gaseous AlMe2(iBu), name: isobutyldimethylaluminium
functional: binary-encounter-Bethe (BEB) theory on G0W0 levels//ωB97X-D3(BJ)
remark: not checked against measurements
electron energy at which the ionization cross section peaks: 68 eV

aqueous cleavage of the Hf-N bond of Hf(NH2)3-NHHf(NH2)3 (a cluster model of a nitrogen-rich nitride of Hf) by H2O2 (keeping its O-O bond), extra explicit waters: 3, etchant: 1 M, path: new group binds to the metal first
functional: ωB97M-V/SMD//B3LYP-D4
remark: this method missed its lab check; includes the metal's uptake of water; the metal may hold too few waters; forms with a further bridge, which can be much lower, were left out
electronic energy change from the isolated reactants to transition state 2 (hydrogen transfer): -519.8 kJ mol⁻¹

β-trisilicon tetranitride in P63/m, B_Si defect, neutral defect, S = 1/2, concentration 1 × 10²⁰ cm⁻³, directionally averaged
functional: PBEsol (partly with r2SCAN force constants) + T-matrix and Boltzmann transport
remark: the same calculation in r2SCAN missed its lab check; leaves out scattering by the defect's spin or reorientation; this method makes the pure crystal's conductivity far too high; sensitive to a small gap between the defect's levels
lattice thermal conductivity (T = 300 K, boundary mean free path Λb = 20 nm): 19.5 W/mK
lattice thermal conductivity (T = 300 K, boundary mean free path Λb = 100 nm): 43.7 W/mK
lattice thermal conductivity (T = 300 K, boundary mean free path Λb = 1000 nm): 84.7 W/mK

aluminium (Al) in Fm-3m, H adatom on the (111) surface, H* in the middle of the terrace (CN = 1 to terrace Al), one adsorbate per 8.5 Å step length, non-reconstructed (332) vicinal slab, 13.1 Å terraces, close-packed B-step with a triangular microfacet
functional: DFT (PBEsol)
remark: not checked against measurements; on a coarse k-mesh; may be a saddle
relative energy (lowest-energy mid-terrace site set to zero): 0.15 eV

amorphous In-Ga-Zn oxide (In:Ga:Zn = 1:4:1), O atom (bonded to 1 In, 1 Ga and 1 Zn; 3.53 Å from the defect) at an O vacancy holding two H (charge +2; as one H on metal and a hydroxyl; the missing O was bonded to 1 In, 1 Ga and 2 Zn; nearest metals Zn at 1.9 Å, Zn at 2.0 Å, Ga at 2.2 Å, In at 2.4 Å and Ga at 3.5 Å)
functional: DFT (r2SCAN)
remark: not checked against measurements; a learned potential made the glass; the structure isn't a minimum in HSE06; without the cell's charged background, about 0.2 eV higher per unit of positive charge; with the core hole its sign may differ
initial-state O 1s core-level shift (CLS) from the mean O binding energy in the defect-free film: -0.37 eV
initial-state chemical shift of the O 1s XPS binding energy from the same atom's defect-free value: 0.01 eV

amorphous In-Ga-Zn oxide (In:Ga:Zn = 2:1:2), Zn atom (bonded to 4 O at 1.89 to 2.06 Å), defect-free, quenched sample 5
functional: LAK on r2SCAN geometries
remark: such values missed their lab check; a learned potential made the glass
⁶⁷Zn C_Q: -24.6 MHz

monoclinic ZrO2 in P21/c, F on O's site next to La on Zr's site, charge 0, on the O site with 3 Zr at 2.05 to 2.16 Å, atom: O with 2 Zr at 1.99 to 2.11 Å and 1 La at 2.25 Å, 2.3 Å from the defect
functional: DFT (r2SCAN)
QTAIM atomic charge of O in the ground state: -1.29 e
change in O Bader charge relative to the perfect crystal: 0.01 e

a Ga vacancy near the interface of Al2SiO5 on GaN(0001), 6.1 Å into the GaN from interface 1, the Ga face, (0001), of GaN against Al2SiO5, at a site bonded to 4 N, Fermi level at the VBM of GaN, against α-Ga
functional: DFT (r2SCAN)
remark: one site in one model; not checked against measurements
ΔEf, charge state 0: 7.45 eV
ΔEf, charge state -1: 8.43 eV
ΔEf, charge state -2: 9.80 eV
ΔEf, charge state -3: 11.58 eV